compound  symmetry  case  functional  remark  result
SiH4 adsorbed on TiN(111) terminated by a complete O layer on the sites of the next N layer  -  non-dissociative adsorption, θ = 1.08 nm⁻²  r2SCAN+rVV10  not checked against measurements; an idealized termination  binding energy to the surface (negative if bound) -0.21 eV
hexagonal Os  P6_3/mmc  free-standing (0001) nanofilm (thickness 2.38 nm), number of atomic layers N = 11  RPBE on rescaled r2SCAN geometries  -  density of states at the Fermi level 0.733 states/(eV atom)
w-ZnO:Sr with Sr at 16.7% of cation sites  -  zero stress, single Zn40Sr8O48 SQS, homogeneous polarization switching via the nonpolar h-BN-like phase  DFT-PBEsol  the same calculation in r2SCAN+rVV10 missed its lab check; real films switch at far lower fields  intrinsic coercive field from max. dE/dP along the path, forward switching 18.5 MV/cm; intrinsic coercive field for backward switching, from the steepest slope of the energy path 17.8 MV/cm
HCl-treated ZnO(10-10) (wurtzite, bare before treatment, 0.7 molecules adsorbed per nm²)  -  lateral cell area of 1.34 nm²  r2SCAN+rVV10  -  E_VBM − E_vac of the slab -6.04 eV; lowest unoccupied state of the slab, referenced to the vacuum level -4.75 eV